DFT results

## a-Ga2O3, Ga atom (neighbours O at 1.85, 1.87, 1.89, 1.97 and 2.12 Å; nearest metal Ga at 3.00 Å; 4.21 Å from the defect) at an O vacancy holding one H (charge 0; as H on metal; the missing O was bonded to 2 Ga; nearest metals Ga at 1.2 Å, Ga at 2.2 Å, Ga at 3.2 Å, Ga at 3.5 Å and Ga at 3.5 Å)
DFT-r2SCAN results
remark: not checked against measurements; a learned potential made the glass; this method's Ga and In couplings were 30 to 70% too small in two measured radicals; the isotropic part lacks core polarization; this form is never the stable one in HSE06
isotropic average Tr(A)/3 of the ⁶⁹Ga hyperfine tensor: 24.0 MHz
⁶⁹Ga principal hyperfine coupling (smallest in magnitude): 22.7 MHz
⁶⁹Ga hyperfine coupling A_yy (intermediate-magnitude principal value): 23.2 MHz
⁶⁹Ga hyperfine tensor eigenvalue of greatest magnitude: 26.2 MHz

## a-InGaZnO4 model prepared by cooling at 3 K/ps, Ga atom (neighbours O at 1.78, 1.80 and 1.82 Å; nearest metal Ga at 2.55 Å; 1.87 Å from the defect) at an O vacancy (charge +1; the missing O was bonded to 3 Ga; nearest metals Ga at 1.9 Å, Ga at 1.9 Å, Ga at 2.2 Å, Ga at 2.9 Å and Zn at 3.4 Å)
HSE06 on r2SCAN geometries results
remark: not checked against measurements; a learned potential made the glass; this method's Ga and In couplings were 30 to 70% too small in two measured radicals; the isotropic part lacks core polarization; this form is never the stable one in HSE06
isotropic average Tr(A)/3 of the ⁶⁹Ga hyperfine tensor: 270 MHz
⁶⁹Ga principal hyperfine coupling (smallest in magnitude): 212 MHz
⁶⁹Ga hyperfine coupling A_yy (intermediate-magnitude principal value): 221 MHz
⁶⁹Ga hyperfine tensor eigenvalue of greatest magnitude: 375 MHz